Si2N2O in non-crystalline form, reaction Si-N + CH3OH → Si-OCH3 + H-N of one molecule with one Si-N bond, lowest identified by screening such bonds by r2SCAN+rVV10 (remark: this method missed its lab check on reaction energies; a learned potential made the glass; the attacked bond doesn't fully break) -> ΔE_rxn (vs. free molecule + empty glass, negative = favourable) -0.87 eV
decomposition of CHCCHCC* to CHCC* + CHC* on the (110) face of IrAl terminated by both aluminum and iridium and carrying 15.6 Al adatoms per square nanometer, A = 1.02 nm² by r2SCAN+rVV10//rev-vdW-DF2 (remark: not checked against measurements; the surface itself rearranges; the products may have a lower form, or attract) -> ΔE_rxn (species adsorbed separately) 1.22 eV
the reaction NiCl2* → NiCl* + Cl* on Si-terminated NiSi2(111) precovered with 6.1 I per nm², 1.15 nm² cell by optB88-vdW//rev-vdW-DF2 (remark: this method puts whole depositions too far uphill; a bond is so stretched that an adsorbate may be little more than its pieces; an adsorbed state may be short-lived) -> ΔE_rxn (species adsorbed separately) -0.28 eV
reaction (Cp)* → cyclo[CCHCHCHCH]* + H* on Al/Cu-terminated θ-CuAl2(101) by r2SCAN+rVV10//rev-vdW-DF2 (remark: not checked against measurements) -> ΔE_rxn (species adsorbed separately) 0.29 eV
amorphous SiO2 with 4.1 OH per nm², reaction O-H* + O-Nb(OEt)4* → (O)2Nb(OEt)3* + EtOH (later ligand exchange; following O-H* + Nb(OEt)5 → O-Nb(OEt)4* + EtOH; the grafted Nb is bonded to one O and one OH of the surface), 1.45 nm² cell by r2SCAN+rVV10 (remark: not checked against measurements; one patch of a glass that a learned potential made) -> energy of reaction including desorption of the gaseous product 0.85 eV, best-site reaction energy to the separated products 0.67 eV, ΔE_rxn to the adsorbed products, prior to product desorption -0.57 eV, desorption energy E_des of the gaseous product 1.42 eV
dissociation of adsorbed Al(CH3)2Cl into adsorbed Al(CH3)2 and Cl on Al/Co-terminated CoAl(110) with 14.3 preadsorbed Al atoms per nm², A = 0.91 nm² by rev-vdW-DF2 (remark: this method puts whole depositions too far uphill; it may split as it lands; an adsorbed state may be short-lived) -> ΔE_rxn (species adsorbed separately) 0.18 eV
reaction MoI4* + SiCl3* → MoI3* + SiCl3I* on the Si-terminated Mo5Si3(110) surface by RPBE//rev-vdW-DF2 (remark: this method puts whole depositions too far uphill) -> ΔE_rxn (species adsorbed separately) -0.66 eV
reaction AlCl3* + CuCl* → AlCl4* + Cu* on Al/Cu-terminated η2-CuAl(001) (axes b < c < a) by r2SCAN+rVV10//rev-vdW-DF2 (remark: this method puts whole depositions too far uphill) -> ΔE_rxn (species adsorbed separately) 0.75 eV
the reaction HfH(cyclo[CCHCHCHCH])Cp(NH)* → HfH(cyclo[CCHCHCHCH])(NH)* + (Cp)* on Hf/N-terminated HfN(100) by RPBE//rev-vdW-DF2 (remark: this method puts whole depositions too far uphill) -> ΔE_rxn (species adsorbed separately) 0.25 eV
O transfer from adsorbed MoOCl4 to the Mo/Si-terminated tetragonal MoSi2(110) surface to give MoCl4* and O* by rev-vdW-DF2 (remark: this method puts whole depositions too far uphill) -> ΔE_rxn (species adsorbed separately) -0.81 eV
scission of surface-bound CHC(CF3)(O)O into surface-bound CF3C(O)O and CH on Ir(100) by optB88-vdW//rev-vdW-DF2 (remark: not checked against measurements) -> ΔE_rxn (species adsorbed separately) -1.13 eV
NH2/NH-terminated β-Si3N4(0001) (6.0 NH2/nm², 6.0 NH/nm²), etch step (*N)2(*NH)Si(SH) + HF(g) + H2O(g) → (*N)2SiF(SH) + *NH2 + H2O(g) (HF breaking the Si-N back bond (to *NH), with H2O as the proton's relay), in-plane cell area of 1.50 nm² by RPBE//r2SCAN+rVV10 (remark: not checked against measurements; other bonds change too) -> ΔE_rxn (separated reactants → separated products, best site found) 1.69 eV
La2Si2O7 in non-crystalline form, reaction Si-O + H2 → Si-H + H-O of one molecule with one Si-O bond, one site chosen for a low-lying TS, bond length 1.59 Å, attacked Si neighbors: 4 O, leaving O neighbors: 1 Si + 2 La, angles to the bond: 94°, 114° by rev-vdW-DF2 on r2SCAN+rVV10 geometries (remark: the same calculation in r2SCAN+rVV10 missed its lab check on reaction energies; a learned potential made the glass; other bonds change too; the search is unsure in glasses with a metal; the attacked bond doesn't fully break) -> ΔE_rxn (vs. free molecule + empty glass, negative = favourable) 0.97 eV
otherwise H-terminated Si(110), reaction I* + H* → HI(g) (recombinative desorption) at two top atoms that face each other across a trough (Ge-I and Ge-H), surface supercell of 1.25 nm² by r2SCAN+rVV10 (remark: not checked against measurements) -> energy change of reaction, final state = separated products 2.66 eV
the reaction CHNH2* → NH2* + CH* on Al-terminated Ni2Al3(10-11) by RPBE//rev-vdW-DF2 (remark: not checked against measurements) -> ΔE_rxn (species adsorbed separately) -2.01 eV
La2O3 in non-crystalline form, reaction La-O + H2O → La-OH + H-O of one molecule with one La-O bond, averaged over 2 representative bonds by PBE0-D3(BJ) on r2SCAN+rVV10 geometries (remark: the same calculation in r2SCAN+rVV10 missed its lab check on reaction energies; a learned potential made the glass; the search is unsure in glasses with a metal; many such bonds gave no path; at some sites the attacked bond doesn't fully break; at some sites the search may have missed a lower form) -> ΔE_rxn (vs. free molecule + empty glass, negative = favourable) -1.05 eV